First-principles data

mBJ predicts that a neutral vacant Zn site (VZn) in rhombohedral ordered Mg0.5Zn0.5Se (space group #166) (cell size N_atoms = 28) (remark: doubtful: the moment doesn't fit the electron count, so bands are partly filled on this k-mesh) has a total spin magnetic moment of the cell of 1.575 μB and a largest atomic spin magnetic moment of 0.112 μB.
hybrid DFT (HSE06) predicts that a neutral vacant S site (Va_S) (site 4 of 4) in orthorhombic VW2NbS8 (space group #25) (cell size N_atoms = 24) (remark: doubtful) has a total spin magnetic moment of the cell of 1.918 μB.
PBE+D3(BJ) gives a neutral W interstitial in W4S7Se (space group Cm) (24-atom cell) (remark: doubtful) a total spin magnetic moment of the cell of 0.144 μB and a largest atomic spin magnetic moment of 0.044 μB.
DFT (PBEsol) gives Br replacing S (BrS) (site 2 of 2) in hexagonal KS (space group #189) (5.56% Br-doped) (remark: doubtful) a total spin magnetic moment of the cell of 0.492 μB and a largest atomic spin magnetic moment of 0.310 μB.
PBE+D3(BJ) gives Se substituting for Br in CdI2-type MgBr2 (space group P-3m1) (under -0.5% of biaxial strain in the (0001) plane, 1 in 18) a total spin magnetic moment of the cell of 0.999 μB and a largest atomic spin magnetic moment of 0.452 μB.
DFT (PBE) gives a neutral N interstitial in wurtzite AlN (space group P63mc) (36-atom cell) a total spin magnetic moment of the cell of 1 μB and a largest atomic spin magnetic moment of 0.391 μB.
DFT (PBE) gives Ag replacing Si (AgSi) (site 2 of 3) in monoclinic SiO2 (space group #5) (substituted fraction x = 1/8) a total spin magnetic moment of the cell of 1 μB and a largest atomic spin magnetic moment of 0.141 μB.
WC gives a neutral vacant Mg site (VMg) in trigonal ordered Mg0.5Zn0.5O (space group #156) (36-atom supercell at -1% (0001) epitaxial strain) a total spin magnetic moment of the cell of 2 μB and a largest atomic spin magnetic moment of 0.324 μB.
DFT (PBEsol) gives Ge replacing P (GeP) (site 1 of 2) in tetragonal LaYP2O8 (space group #119) (16.7% Ge-doped) (remark: doubtful: the moment doesn't fit the electron count, so bands are partly filled on this k-mesh) a total spin magnetic moment of the cell of 0.780 μB and a largest atomic spin magnetic moment of 0.098 μB.
HSEsol predicts that Ta replacing vanadium (Ta_V) (site 2 of 2) in orthorhombic V3CrO8 (space group #65) (substituted fraction x = 1/6) has a total spin magnetic moment of the cell of 10 μB and a largest atomic spin magnetic moment of 2.302 μB.
DFT (r2SCAN) predicts that S replacing F (SF) in cubic SrF2 (space group #225) (substituted fraction x = 1/16) has a total spin magnetic moment of the cell of 1 μB and a largest atomic spin magnetic moment of 0.508 μB.
DFT (PBEsol) gives Bi substituting for Ti in Sr3ZrTi2O9 (space group P-3) (1 in 6) a total spin magnetic moment of the cell of 1 μB and a largest atomic spin magnetic moment of 0.117 μB.
DFT (r2SCAN) predicts that N replacing O (NO) (site 2 of 7) in triclinic ScInSiGeO7 (space group #1) (substituted fraction x = 1/21) has a total spin magnetic moment of the cell of 1 μB and a largest atomic spin magnetic moment of 0.614 μB.
DFT (PBE) gives V substituting for Hf in HfZrN2 (space group P4/mmm) (1 in 8) (remark: doubtful) a total spin magnetic moment of the cell of 1.456 μB and a largest atomic spin magnetic moment of 1.430 μB.
rev-vdW-DF2 gives Al replacing Ge (AlGe) (site 1 of 4) in monoclinic ordered GeS0.25Se0.75 (space group #6) (12.5% Al-doped) a total spin magnetic moment of the cell of 0.995 μB and a largest atomic spin magnetic moment of 0.153 μB.
DFT (PBEsol) predicts that Bi replacing Hf (BiHf) in rhombohedral Mg2GeHfO6 (space group #146) (substituted fraction x = 1/4) has a total spin magnetic moment of the cell of 1 μB and a largest atomic spin magnetic moment of 0.170 μB.